hydroxylated bixbyite Y2O3(111), with 3.1 bridging OH per nm², reaction OH* + aniline → NHPh* + H2O (surface group's replacement), 1.94 nm² cell | transition-state theory on HSE06-D3(BJ)//r2SCAN+rVV10 (remark: not checked against measurements; a higher saddle may lie on the way; the product isn't quite the equation's; the products lie above the transition state) | log k (base 10, s⁻¹) referenced to the adsorbed state, T = 100 °C 0.0 | log k (base 10, s⁻¹) referenced to the adsorbed state, T = 200 °C 2.8 | log k (base 10, s⁻¹) referenced to the adsorbed state, T = 300 °C 4.6 | log k (base 10, s⁻¹) referenced to the adsorbed state, T = 400 °C 5.9